Relaxed structures from a DFT study of Mo on Si's site at the C core of the basal 30° Shockley partial in SiC (P63mc)

They can include metastable forms and reference structures, such as a clean host or a free molecule. Learned potentials proposed many of the starting structures, and made any amorphous part.

The defect in the dipole's cell (C448MoSi447, charge +1, net moment 1 μB), relaxed in r2SCAN:
896
Lattice="19.1785 -20.1684 -0.681 18.2296 20.1684 0.7312 0 0 12.3107" pbc="T T T"
Si 20.82 -2.2 0.132
C 15.392 -0.337 0.082
Si 11.855 0.255 0.084
C 17.269 -17.957 0.192
Si 20.832 -17.332 0.196
C 20.886 -15.442 0.249
C 20.898 -5.354 0.242
Si 19.108 -4.731 0.229
C 19.053 -2.835 0.158
C 24.432 -2.8 0.184
Si 15.496 -2.23 0.195
Si 26.209 -2.137 0.196
C 15.552 -15.435 0.286
Si 19.111 -14.809 0.26
C 19.141 -12.914 0.291
C 24.501 -12.925 0.313
Si 15.585 -12.291 0.326
Si 20.924 -12.289 0.291
C 15.593 -10.406 0.326
C 20.932 -10.398 0.302
Si 17.37 -9.776 0.303
Si 22.713 -9.761 0.323
C 17.364 -7.883 0.285
C 22.706 -7.86 0.317
Si 15.586 -7.27 0.301
Si 20.919 -7.245 0.284
C 15.567 -5.383 0.274
Si 13.788 -4.778 0.322
Si 24.474 -4.695 0.277
C 13.751 -2.887 0.293
C 13.805 -12.905 0.365
C 10.256 -10.393 0.43
C 26.287 -10.402 0.383
Si 12.037 -9.781 0.378
Si 28.069 -9.765 0.449
C 12.033 -7.897 0.36
Si 10.252 -7.295 0.424
Si 26.285 -7.209 0.391
C 10.247 -5.421 0.432
C 26.281 -5.298 0.358
Si 10.241 -2.343 0.371
C 28.066 -7.854 0.476
Si 8.475 -4.795 0.504
Si 29.895 -4.697 0.543
C 8.48 -2.914 0.547
C 31.673 -5.349 0.596
C 29.94 -2.801 0.603
Si 8.65 0.246 0.628
C 3.219 -2.845 0.669
Si 4.995 -2.223 0.657
Si 31.754 -2.191 0.69
C 5.073 -0.327 0.754
C 31.881 -0.297 0.837
Si 3.321 0.313 0.78
Si 35.42 0.321 0.838
Si 30.143 0.344 0.911
C 3.424 2.203 0.874
Si 7.043 2.792 0.938
C 8.845 2.114 0.988
C 30.202 2.242 1.026
Si 33.739 2.844 0.962
C 7.088 4.687 0.994
Si 5.299 5.341 0.964
Si 7.109 7.864 1.039
Si 28.48 2.97 1.142
Si 10.696 5.302 1.118
Si 32.017 5.372 1.07
C 10.689 7.213 1.12
C 12.496 4.682 1.249
C 28.49 4.826 1.164
Si 26.71 5.419 1.241
C 26.708 7.296 1.233
Si 12.472 7.858 1.202
Si 28.487 7.901 1.174
C 12.464 9.756 1.213
Si 24.926 10.397 1.23
C 24.928 12.279 1.227
Si 12.472 12.925 1.247
C 24.998 2.252 1.315
Si 12.529 2.788 1.347
C 23.182 4.752 1.321
Si 16.08 5.353 1.323
Si 21.405 5.373 1.341
C 16.053 7.247 1.28
C 21.384 7.264 1.308
Si 17.829 7.878 1.302
Si 23.154 7.896 1.284
C 17.818 9.766 1.291
C 23.149 9.776 1.267
Si 14.249 10.393 1.26
Si 19.597 10.4 1.292
C 14.253 12.292 1.281
C 19.604 12.293 1.301
Si 17.827 12.916 1.309
Si 23.157 12.907 1.273
C 17.853 14.805 1.34
C 23.174 14.791 1.305
Si 16.081 15.439 1.339
Si 21.408 15.43 1.34
Si 25.074 0.352 1.436
C 14.341 2.188 1.416
C 19.706 2.215 1.425
Si 17.921 2.838 1.423
Si 23.224 2.865 1.37
C 17.866 4.726 1.354
C 16.133 17.334 1.401
Si 17.922 17.964 1.419
C 23.342 -0.297 1.524
Si 19.81 0.32 1.531
C 18.003 19.859 1.497
C 18.059 -0.323 1.57
Si 14.46 0.298 1.6
C 19.93 -17.959 1.721
Si 18.165 -17.329 1.739
C 16.397 -2.85 1.733
C 21.73 -2.823 1.694
Si 18.155 -2.213 1.685
Si 23.502 -2.181 1.688
C 12.673 -0.358 1.7
C 18.215 -15.44 1.794
Si 16.445 -14.807 1.824
Si 21.789 -14.814 1.797
C 21.818 -12.915 1.828
Si 18.251 -12.291 1.835
Si 23.604 -12.291 1.85
C 18.26 -10.403 1.84
Si 20.039 -9.769 1.838
C 14.696 -7.885 1.849
C 20.032 -7.872 1.824
Si 18.25 -7.256 1.817
C 18.228 -5.367 1.781
C 23.582 -5.334 1.818
Si 16.446 -4.745 1.795
Si 21.784 -4.718 1.775
C 27.207 -2.72 1.815
Si 12.833 -2.248 1.817
C 16.471 -12.914 1.855
Si 12.924 -12.279 1.915
C 12.928 -10.4 1.909
C 23.609 -10.395 1.868
Si 14.703 -9.777 1.868
Si 25.392 -9.757 1.912
C 25.388 -7.847 1.919
Si 12.914 -7.277 1.888
Si 23.598 -7.229 1.86
C 12.895 -5.389 1.875
Si 27.191 -4.653 1.903
Si 9.363 -9.779 1.978
C 9.361 -7.902 1.968
Si 7.588 -7.281 2.027
Si 28.965 -7.221 2.032
Si 11.116 -4.772 1.954
C 11.072 -2.843 1.968
C 7.596 -5.404 2.053
C 28.976 -5.317 2.05
Si 5.835 -4.753 2.111
Si 7.658 -2.263 2.13
Si 29.052 -2.159 2.144
Si 32.581 -4.721 2.159
C 5.873 -2.857 2.17
C 32.633 -2.825 2.228
Si 2.346 -2.209 2.219
C 7.814 -0.369 2.214
Si 34.432 -2.201 2.267
C 2.42 -0.313 2.297
Si 0.665 0.319 2.318
Si 6.015 0.289 2.287
Si 27.636 0.549 2.347
C 34.521 -0.306 2.366
Si 32.762 0.329 2.403
C 6.122 2.176 2.445
Si 4.339 2.822 2.43
C 29.274 -0.293 2.455
C 32.845 2.219 2.496
C 4.393 4.714 2.487
Si 9.777 2.733 2.616
Si 31.092 2.86 2.567
C 9.79 4.648 2.621
C 31.125 4.749 2.615
Si 7.997 5.314 2.557
C 8.007 7.224 2.583
Si 9.791 7.854 2.649
C 27.62 2.368 2.705
Si 29.37 5.416 2.695
C 29.376 7.294 2.705
C 9.786 9.757 2.677
Si 11.568 10.397 2.743
Si 25.852 2.917 2.824
C 25.827 4.79 2.798
Si 13.397 5.334 2.791
Si 24.054 5.396 2.844
C 13.375 7.232 2.754
C 18.721 7.256 2.847
C 24.042 7.281 2.821
Si 15.155 7.87 2.806
Si 20.494 7.885 2.845
Si 25.817 7.901 2.778
C 15.144 9.76 2.804
C 20.486 9.771 2.83
C 25.814 9.776 2.761
Si 16.926 10.396 2.828
Si 22.262 10.402 2.811
C 11.569 12.302 2.771
C 16.932 12.292 2.842
C 22.267 12.29 2.814
Si 15.153 12.917 2.83
Si 20.495 12.915 2.841
C 11.606 2.134 2.883
C 22.356 2.23 2.928
Si 15.245 2.828 2.943
Si 20.579 2.848 2.95
C 15.191 4.715 2.861
C 20.527 4.736 2.891
Si 18.748 5.362 2.886
C 15.178 14.808 2.862
C 20.517 14.802 2.873
Si 18.748 15.436 2.889
C 18.795 17.33 2.947
C 26.054 -0.247 2.989
Si 22.448 0.335 3.044
C 17.039 2.205 2.971
C 15.41 -0.337 3.126
C 20.7 -0.312 3.09
Si 17.157 0.31 3.085
C 19.052 -2.835 3.238
Si 20.818 -2.2 3.212
C 17.27 -17.957 3.269
Si 20.833 -17.332 3.271
C 20.887 -15.442 3.326
Si 19.111 -14.809 3.337
C 15.565 -5.38 3.348
C 20.897 -5.354 3.321
Si 19.108 -4.731 3.308
C 13.748 -2.873 3.338
C 24.448 -2.787 3.26
Si 15.498 -2.227 3.259
Si 26.237 -2.117 3.28
Si 11.791 0.256 3.289
C 15.553 -15.435 3.363
C 13.806 -12.905 3.443
C 19.141 -12.914 3.369
C 24.498 -12.922 3.39
Si 15.585 -12.291 3.402
Si 20.924 -12.289 3.368
C 15.593 -10.406 3.401
C 20.932 -10.398 3.38
Si 17.37 -9.775 3.38
Si 22.713 -9.762 3.4
C 12.033 -7.897 3.438
C 17.363 -7.881 3.361
C 22.706 -7.862 3.395
Si 15.585 -7.267 3.378
Si 20.919 -7.245 3.362
C 26.283 -5.298 3.434
Si 13.787 -4.767 3.389
Si 24.48 -4.689 3.354
C 10.256 -10.392 3.508
C 26.287 -10.401 3.46
Si 12.036 -9.78 3.454
Si 28.069 -9.764 3.526
Si 10.252 -7.293 3.491
Si 26.285 -7.209 3.467
C 10.248 -5.42 3.501
C 28.067 -7.853 3.552
Si 8.475 -4.795 3.591
Si 29.894 -4.698 3.625
Si 10.229 -2.322 3.609
C 31.672 -5.349 3.674
C 8.475 -2.918 3.655
C 3.22 -2.844 3.741
C 29.936 -2.803 3.694
Si 4.996 -2.222 3.726
Si 31.749 -2.187 3.775
C 5.08 -0.326 3.8
Si 3.325 0.313 3.838
C 31.86 -0.293 3.933
Si 8.59 0.264 3.85
Si 35.422 0.321 3.917
C 3.425 2.203 3.948
Si 30.102 0.352 4.006
Si 7.03 2.807 4.021
Si 33.739 2.845 4.039
Si 5.295 5.346 4.041
C 8.81 2.141 4.082
C 30.205 2.24 4.11
C 7.08 4.697 4.073
Si 32.018 5.372 4.147
Si 7.108 7.865 4.116
C 10.219 -0.505 4.158
Si 28.474 2.927 4.229
C 28.486 4.802 4.245
Si 10.698 5.305 4.19
C 10.69 7.216 4.196
C 12.503 4.693 4.32
Si 26.712 5.413 4.319
C 26.709 7.293 4.31
Si 12.472 7.86 4.277
Si 28.487 7.903 4.252
C 12.464 9.757 4.29
C 23.149 9.776 4.344
Si 14.249 10.393 4.337
Si 24.926 10.398 4.307
C 24.928 12.28 4.304
Si 12.472 12.925 4.325
Si 23.157 12.907 4.349
C 24.998 2.261 4.389
Si 12.543 2.805 4.407
Si 23.225 2.866 4.445
C 17.865 4.726 4.432
C 23.181 4.754 4.398
Si 16.08 5.353 4.399
Si 21.405 5.374 4.418
C 16.052 7.247 4.357
C 21.383 7.265 4.386
Si 17.829 7.878 4.379
Si 23.154 7.896 4.361
C 17.818 9.766 4.369
Si 19.597 10.4 4.37
C 14.253 12.292 4.359
C 19.604 12.293 4.379
Si 17.828 12.916 4.387
C 17.853 14.805 4.419
C 23.174 14.792 4.378
Si 16.081 15.439 4.417
Si 21.408 15.431 4.415
Si 25.114 0.37 4.496
C 14.359 2.193 4.486
C 19.704 2.215 4.504
Si 17.92 2.838 4.5
C 16.133 17.334 4.478
Si 17.922 17.964 4.497
C 23.363 -0.289 4.585
Si 19.803 0.32 4.611
C 18.004 19.859 4.576
C 12.856 -0.369 4.733
C 18.047 -0.321 4.65
Si 14.546 0.3 4.652
C 19.933 -17.96 4.798
Si 18.166 -17.33 4.817
C 16.387 -2.845 4.811
C 21.734 -2.82 4.769
Si 18.149 -2.211 4.763
Si 23.507 -2.174 4.761
C 18.215 -15.44 4.871
Si 16.445 -14.807 4.902
Si 21.786 -14.81 4.875
C 16.47 -12.913 4.933
C 21.816 -12.913 4.906
Si 18.251 -12.291 4.913
Si 23.603 -12.291 4.928
C 18.26 -10.403 4.918
C 23.609 -10.395 4.946
Si 14.708 -9.781 4.946
Si 20.038 -9.769 4.916
C 14.706 -7.896 4.926
C 20.03 -7.872 4.902
Si 18.248 -7.256 4.895
Si 23.598 -7.229 4.936
C 12.928 -5.423 4.948
C 18.224 -5.366 4.859
C 23.583 -5.334 4.893
Si 16.441 -4.743 4.872
Si 21.786 -4.717 4.851
C 27.198 -2.731 4.896
Si 12.877 -2.268 4.883
Si 12.924 -12.278 4.992
C 12.929 -10.399 4.986
Si 25.392 -9.756 4.989
C 9.364 -7.893 5.045
C 25.388 -7.845 4.996
Si 12.931 -7.293 4.964
Si 11.155 -4.842 5.025
Si 27.189 -4.656 4.981
C 11.17 -3.009 5.032
Si 9.365 -9.775 5.056
Si 7.587 -7.281 5.106
Si 28.965 -7.223 5.11
C 7.59 -5.406 5.131
C 28.973 -5.32 5.129
Si 5.827 -4.757 5.188
Si 32.583 -4.722 5.236
C 5.844 -2.869 5.249
Si 7.6 -2.252 5.207
Si 29.023 -2.147 5.223
C 32.637 -2.828 5.304
Si 2.353 -2.209 5.297
Si 34.434 -2.201 5.344
C 7.616 -0.356 5.307
C 2.438 -0.313 5.374
C 34.528 -0.306 5.441
Si 0.673 0.318 5.396
Si 5.926 0.305 5.373
C 29.162 -0.262 5.516
Si 32.774 0.331 5.471
C 6.097 2.191 5.522
Si 4.327 2.834 5.508
C 32.849 2.22 5.574
Si 31.096 2.862 5.641
C 4.386 4.722 5.564
Si 7.997 5.318 5.632
Si 9.791 2.751 5.674
C 9.795 4.659 5.696
C 31.127 4.751 5.692
C 8.007 7.226 5.66
Si 9.79 7.857 5.726
C 27.59 2.372 5.778
Si 29.371 5.419 5.764
C 13.375 7.238 5.832
C 29.377 7.295 5.779
C 9.786 9.759 5.754
C 25.816 9.778 5.838
Si 11.569 10.397 5.82
C 11.569 12.302 5.848
C 10.246 -0.512 5.908
C 11.638 2.161 5.937
Si 25.837 2.928 5.899
C 15.19 4.718 5.941
C 25.821 4.797 5.877
Si 13.398 5.342 5.865
Si 24.051 5.4 5.922
C 18.721 7.256 5.925
C 24.041 7.284 5.898
Si 15.156 7.871 5.884
Si 20.495 7.885 5.923
Si 25.818 7.902 5.855
C 15.144 9.761 5.882
C 20.486 9.771 5.907
Si 16.926 10.396 5.905
Si 22.262 10.402 5.888
C 16.932 12.292 5.92
C 22.268 12.292 5.891
Si 15.153 12.917 5.908
Si 20.495 12.915 5.918
C 15.179 14.808 5.94
C 25.947 -0.285 6.045
C 22.36 2.23 6.006
Si 15.243 2.832 6.018
Si 20.581 2.848 6.027
C 20.528 4.736 5.969
Si 18.748 5.362 5.964
C 20.518 14.803 5.95
Si 18.75 15.437 5.967
C 18.799 17.331 6.026
Si 22.459 0.335 6.112
Si 27.59 0.553 6.141
C 17.036 2.207 6.053
C 15.409 -0.332 6.229
C 20.708 -0.311 6.164
Si 11.869 0.278 6.157
Si 17.159 0.313 6.179
C 17.27 -17.957 6.348
C 19.053 -2.834 6.314
C 24.432 -2.8 6.339
Si 15.501 -2.225 6.347
Si 20.82 -2.2 6.288
Si 20.832 -17.332 6.351
C 15.552 -15.435 6.441
C 20.886 -15.442 6.404
Si 19.111 -14.809 6.415
C 19.141 -12.914 6.446
Si 20.924 -12.289 6.447
C 17.363 -7.881 6.44
Si 20.919 -7.245 6.439
C 15.566 -5.38 6.429
C 20.898 -5.353 6.397
Si 19.108 -4.731 6.385
Si 24.474 -4.695 6.433
C 13.751 -2.873 6.43
Si 26.209 -2.137 6.351
C 13.806 -12.905 6.521
C 24.499 -12.924 6.468
Si 15.585 -12.291 6.481
Si 26.286 -12.301 6.511
C 15.593 -10.406 6.482
C 20.932 -10.398 6.458
C 26.287 -10.399 6.537
Si 12.036 -9.779 6.533
Si 17.37 -9.775 6.458
Si 22.713 -9.761 6.478
C 12.033 -7.895 6.514
C 22.706 -7.86 6.472
Si 15.585 -7.267 6.455
Si 26.284 -7.209 6.546
C 26.281 -5.298 6.513
Si 13.788 -4.769 6.468
Si 10.249 -2.317 6.5
C 10.257 -10.393 6.585
Si 28.069 -9.764 6.604
C 28.066 -7.853 6.631
Si 10.253 -7.291 6.577
C 10.249 -5.414 6.583
Si 8.478 -4.788 6.657
Si 29.895 -4.697 6.698
C 8.489 -2.905 6.699
C 31.673 -5.349 6.752
C 3.221 -2.844 6.825
C 29.94 -2.801 6.759
Si 4.997 -2.222 6.811
Si 31.754 -2.191 6.845
Si 8.667 0.253 6.754
C 5.078 -0.327 6.911
Si 3.324 0.313 6.936
C 31.88 -0.297 6.993
Si 35.42 0.321 6.994
C 3.424 2.203 7.029
Si 30.143 0.344 7.066
C 8.837 2.125 7.132
Si 7.036 2.796 7.086
Si 33.739 2.844 7.117
C 7.085 4.691 7.148
Si 5.296 5.343 7.117
C 30.202 2.242 7.181
Si 32.017 5.372 7.226
Si 28.48 2.97 7.297
C 28.49 4.826 7.319
Si 10.693 5.313 7.267
C 10.688 7.22 7.275
Si 28.488 7.901 7.329
C 12.499 4.707 7.397
Si 26.71 5.419 7.396
C 16.052 7.248 7.435
C 26.708 7.297 7.388
Si 12.472 7.861 7.356
Si 23.154 7.896 7.44
C 12.464 9.757 7.368
C 17.818 9.766 7.447
C 23.149 9.776 7.422
Si 14.249 10.393 7.415
Si 19.597 10.4 7.448
Si 24.926 10.397 7.385
C 14.253 12.292 7.437
C 24.928 12.28 7.382
Si 12.472 12.926 7.402
Si 23.157 12.907 7.428
C 24.998 2.252 7.47
Si 12.534 2.829 7.46
Si 23.224 2.865 7.526
C 17.865 4.727 7.51
C 23.182 4.753 7.477
Si 16.08 5.355 7.477
Si 21.405 5.373 7.496
C 21.383 7.265 7.464
Si 17.829 7.878 7.457
C 19.603 12.293 7.456
Si 17.827 12.916 7.464
C 17.853 14.805 7.496
C 23.174 14.792 7.46
Si 16.081 15.439 7.495
Si 21.409 15.431 7.495
Si 25.074 0.352 7.591
C 14.338 2.2 7.567
C 19.706 2.216 7.581
Si 17.921 2.839 7.578
C 16.133 17.334 7.556
Si 17.922 17.964 7.574
C 18.06 -0.322 7.728
C 23.342 -0.297 7.68
Si 14.492 0.312 7.736
Si 19.811 0.321 7.689
C 18.003 19.859 7.653
C 21.73 -2.823 7.849
Si 18.155 -2.212 7.841
Si 23.502 -2.181 7.844
C 12.712 -0.379 7.777
C 19.931 -17.959 7.876
Si 18.165 -17.329 7.895
C 18.215 -15.44 7.949
C 18.227 -5.366 7.936
Si 16.445 -4.745 7.949
Si 21.783 -4.718 7.93
C 16.395 -2.848 7.889
Si 16.445 -14.807 7.98
Si 21.789 -14.814 7.952
C 16.471 -12.914 8.011
C 21.818 -12.915 7.983
Si 18.251 -12.291 7.99
Si 23.604 -12.291 8.005
C 18.26 -10.403 7.995
C 23.609 -10.395 8.023
Si 14.703 -9.776 8.023
Si 20.039 -9.769 7.994
C 14.695 -7.884 8.004
C 20.031 -7.872 7.98
Si 12.914 -7.275 8.041
Si 18.25 -7.256 7.972
Si 23.598 -7.229 8.016
C 12.895 -5.384 8.025
C 23.582 -5.334 7.974
C 27.207 -2.72 7.97
Si 12.838 -2.271 7.96
Si 12.924 -12.279 8.07
C 12.928 -10.4 8.063
Si 9.364 -9.779 8.132
Si 25.392 -9.757 8.068
C 9.362 -7.901 8.121
C 25.388 -7.846 8.074
Si 11.114 -4.771 8.106
Si 27.191 -4.653 8.058
C 11.068 -2.828 8.119
Si 7.588 -7.28 8.181
Si 28.965 -7.221 8.188
C 7.598 -5.402 8.205
C 28.976 -5.317 8.206
Si 5.837 -4.751 8.265
Si 32.581 -4.721 8.315
C 5.879 -2.855 8.325
Si 7.665 -2.262 8.279
Si 29.052 -2.159 8.299
C 32.633 -2.825 8.383
Si 2.347 -2.208 8.374
Si 34.431 -2.201 8.423
C 7.842 -0.367 8.365
Si 6.024 0.289 8.439
C 2.421 -0.313 8.452
C 34.521 -0.306 8.522
Si 0.666 0.319 8.473
Si 27.636 0.549 8.503
C 29.274 -0.293 8.61
Si 32.762 0.329 8.558
C 6.124 2.177 8.598
Si 4.338 2.822 8.585
C 4.393 4.715 8.642
C 32.845 2.219 8.651
Si 9.732 2.767 8.744
Si 31.092 2.86 8.722
Si 7.987 5.325 8.71
C 8.003 7.23 8.738
C 9.779 4.668 8.773
C 31.125 4.749 8.77
Si 9.789 7.857 8.805
C 9.786 9.759 8.833
C 27.62 2.368 8.86
Si 13.398 5.34 8.947
Si 29.37 5.417 8.85
C 13.375 7.236 8.911
C 29.376 7.294 8.86
Si 25.817 7.901 8.933
C 25.815 9.776 8.916
Si 11.569 10.397 8.898
C 11.569 12.302 8.926
C 11.586 2.25 9.009
Si 25.852 2.917 8.979
C 15.19 4.716 9.018
C 20.527 4.736 9.047
C 25.827 4.79 8.953
Si 18.747 5.363 9.042
Si 24.055 5.396 8.999
C 18.721 7.256 9.003
C 24.043 7.281 8.976
Si 15.156 7.871 8.963
Si 20.494 7.885 9
C 15.144 9.761 8.96
C 20.486 9.771 8.985
Si 16.926 10.396 8.983
Si 22.262 10.402 8.966
C 16.932 12.292 8.998
C 22.267 12.291 8.969
Si 15.153 12.917 8.986
Si 20.495 12.915 8.996
C 15.178 14.808 9.018
C 20.517 14.802 9.028
Si 18.749 15.436 9.045
C 26.054 -0.247 9.144
C 17.036 2.205 9.126
C 22.356 2.23 9.084
Si 15.244 2.832 9.098
Si 20.578 2.848 9.106
C 18.796 17.33 9.103
C 20.7 -0.312 9.246
Si 17.157 0.31 9.243
Si 22.448 0.335 9.2
C 15.402 -0.335 9.284
C 17.27 -17.957 9.425
Si 20.833 -17.332 9.427
C 19.051 -2.835 9.394
C 24.448 -2.787 9.416
Si 15.496 -2.23 9.415
Si 20.817 -2.2 9.368
Si 26.237 -2.117 9.435
Mo 11.757 0.288 9.425
C 15.553 -15.435 9.518
C 20.887 -15.442 9.482
Si 19.112 -14.81 9.493
C 19.141 -12.914 9.524
C 24.498 -12.921 9.546
Si 20.924 -12.289 9.524
C 20.932 -10.398 9.535
Si 17.37 -9.775 9.535
C 17.364 -7.882 9.516
Si 15.585 -7.269 9.533
Si 20.919 -7.245 9.517
C 15.566 -5.381 9.503
C 20.897 -5.354 9.476
Si 13.788 -4.775 9.543
Si 19.107 -4.731 9.464
Si 24.48 -4.689 9.51
C 13.745 -2.879 9.493
C 13.806 -12.905 9.598
Si 15.585 -12.291 9.557
C 15.593 -10.406 9.556
C 26.287 -10.4 9.616
Si 12.037 -9.78 9.609
Si 22.713 -9.762 9.556
C 12.033 -7.896 9.592
C 22.706 -7.862 9.55
Si 10.252 -7.296 9.645
Si 26.285 -7.209 9.623
C 26.283 -5.298 9.589
C 10.256 -10.391 9.663
Si 28.069 -9.764 9.682
C 28.067 -7.854 9.708
C 10.247 -5.42 9.654
Si 8.473 -4.8 9.746
C 31.672 -5.35 9.83
Si 29.894 -4.698 9.781
C 8.472 -2.92 9.81
C 29.936 -2.803 9.849
Si 10.228 -2.346 9.775
C 3.221 -2.844 9.896
Si 4.998 -2.222 9.88
Si 31.748 -2.187 9.93
C 5.086 -0.326 9.953
Si 3.327 0.313 9.992
Si 8.582 0.271 10.011
C 31.86 -0.293 10.089
Si 35.422 0.321 10.072
C 3.427 2.202 10.104
Si 30.102 0.352 10.161
C 8.811 2.144 10.232
Si 7.024 2.81 10.177
Si 33.739 2.845 10.194
C 7.079 4.699 10.228
Si 5.294 5.347 10.197
C 30.205 2.24 10.265
Si 10.695 5.307 10.348
Si 32.018 5.372 10.303
Si 7.107 7.867 10.273
Si 28.474 2.927 10.384
C 28.486 4.802 10.4
C 10.689 7.216 10.352
Si 12.472 7.858 10.435
Si 28.487 7.904 10.407
C 12.464 9.756 10.447
C 10.196 -0.547 10.468
C 24.998 2.261 10.544
C 12.503 4.699 10.481
Si 26.712 5.414 10.474
C 16.051 7.246 10.513
C 21.383 7.265 10.541
C 26.709 7.294 10.465
Si 17.829 7.878 10.535
Si 23.154 7.896 10.517
C 17.818 9.766 10.524
C 23.149 9.776 10.499
Si 14.249 10.393 10.493
Si 19.597 10.399 10.526
Si 24.926 10.398 10.462
C 14.253 12.292 10.514
C 19.603 12.293 10.534
C 24.929 12.281 10.458
Si 12.472 12.925 10.48
Si 17.827 12.916 10.542
Si 23.158 12.908 10.503
C 23.174 14.792 10.533
C 14.355 2.19 10.643
Si 12.552 2.815 10.582
Si 23.225 2.866 10.601
C 17.863 4.725 10.588
C 23.181 4.754 10.553
Si 16.078 5.352 10.557
Si 21.405 5.374 10.573
C 17.853 14.805 10.574
Si 16.081 15.439 10.572
Si 21.409 15.431 10.57
C 16.133 17.334 10.633
C 23.363 -0.289 10.741
Si 25.114 0.37 10.652
C 19.703 2.215 10.66
Si 17.918 2.837 10.657
Si 17.922 17.964 10.652
C 18.004 19.859 10.731
C 18.042 -0.322 10.808
Si 14.543 0.301 10.814
Si 19.8 0.319 10.768
C 21.735 -2.82 10.924
Si 18.147 -2.212 10.919
Si 23.507 -2.174 10.916
C 19.933 -17.96 10.953
Si 18.166 -17.33 10.972
C 18.215 -15.44 11.027
Si 21.786 -14.81 11.031
C 18.224 -5.366 11.014
C 23.583 -5.334 11.048
Si 16.44 -4.745 11.028
Si 21.786 -4.717 11.006
C 16.384 -2.846 10.967
C 12.854 -0.436 10.953
Si 16.445 -14.807 11.058
C 16.47 -12.913 11.089
C 21.816 -12.913 11.062
Si 12.924 -12.278 11.147
Si 18.251 -12.292 11.068
Si 23.604 -12.291 11.084
C 12.929 -10.399 11.141
C 18.26 -10.403 11.073
C 23.609 -10.395 11.102
Si 14.708 -9.782 11.101
Si 20.038 -9.769 11.071
Si 25.392 -9.757 11.146
C 14.707 -7.898 11.082
C 20.03 -7.872 11.058
Si 12.931 -7.297 11.12
Si 18.248 -7.256 11.05
Si 23.598 -7.229 11.092
C 12.928 -5.426 11.106
Si 27.189 -4.656 11.136
C 27.198 -2.73 11.052
Si 12.876 -2.326 11.061
Si 9.365 -9.775 11.211
C 9.364 -7.894 11.2
C 25.388 -7.846 11.152
Si 11.151 -4.858 11.185
C 11.161 -3.026 11.2
Si 7.587 -7.283 11.26
Si 28.965 -7.223 11.266
C 7.589 -5.408 11.286
C 28.973 -5.32 11.284
Si 5.826 -4.759 11.344
Si 32.583 -4.722 11.392
C 5.843 -2.87 11.404
Si 7.598 -2.256 11.366
Si 29.023 -2.147 11.378
C 32.637 -2.828 11.459
Si 2.353 -2.209 11.452
Si 34.434 -2.201 11.499
C 7.616 -0.357 11.469
C 2.439 -0.313 11.528
Si 5.923 0.305 11.531
C 34.528 -0.306 11.597
Si 0.673 0.318 11.55
Si 32.774 0.33 11.627
C 29.162 -0.262 11.672
C 6.099 2.19 11.681
C 32.849 2.22 11.729
Si 4.328 2.834 11.666
C 4.386 4.722 11.72
Si 9.791 2.747 11.84
Si 31.096 2.862 11.796
C 31.127 4.751 11.847
Si 7.997 5.316 11.79
C 8.007 7.224 11.816
C 27.591 2.372 11.933
C 9.795 4.653 11.853
Si 29.371 5.419 11.919
C 29.377 7.295 11.934
Si 9.791 7.854 11.883
C 9.786 9.757 11.91
C 25.821 4.797 12.032
Si 13.396 5.335 12.033
C 13.374 7.233 11.991
Si 15.155 7.87 12.041
Si 25.817 7.902 12.01
C 15.143 9.76 12.038
C 25.816 9.778 11.993
Si 11.569 10.396 11.976
Si 22.262 10.402 12.043
C 11.569 12.302 12.004
C 22.269 12.292 12.046
C 10.227 -0.529 12.122
C 11.637 2.142 12.092
Si 25.837 2.928 12.054
C 15.189 4.713 12.098
C 20.528 4.736 12.124
Si 18.748 5.362 12.119
Si 24.051 5.4 12.077
C 18.721 7.255 12.08
C 24.041 7.284 12.054
Si 20.495 7.885 12.078
C 20.486 9.771 12.063
Si 16.926 10.396 12.061
C 16.932 12.291 12.076
Si 15.153 12.917 12.063
Si 20.495 12.915 12.074
C 15.179 14.807 12.095
C 20.519 14.803 12.105
Si 18.75 15.437 12.122
C 25.947 -0.285 12.201
C 17.034 2.204 12.208
C 22.359 2.229 12.161
Si 15.241 2.827 12.185
Si 20.58 2.847 12.182
C 18.799 17.331 12.18
C 20.708 -0.312 12.318
Si 17.15 0.31 12.337
Si 22.459 0.335 12.267
Si 27.59 0.554 12.296
